Calculated properties

CsAuO2 (cesium gold oxide) (Cmcm)
functional: r2SCAN meta-GGA
E_form: -0.89 eV/atom

Ge4As2Te7 (R-3m)
functional: r²SCAN+D4
E_form: 0.00 eV/atom

cubic Laves phase PrPt2
functional: r2SCAN meta-GGA
E_form: -1.12 eV/atom

ThHfN2 (thorium hafnium nitride) (I4_1/amd)
functional: r2SCAN meta-GGA
E_form: -1.60 eV/atom

PbSb2Te4 (R-3m)
functional: r²SCAN+rVV10
E_form: -0.23 eV/atom

Sc3ReO (scandium rhenium oxide) (Cmcm)
functional: r2SCAN meta-GGA
E_form: -1.31 eV/atom

Ba3Ru2O7 (barium ruthenium oxide) (I4/mmm)
functional: r2SCAN meta-GGA
E_form: -2.19 eV/atom

YAuZn11 intermetallic (C2/m)
functional: r2SCAN meta-GGA
E_form: -0.24 eV/atom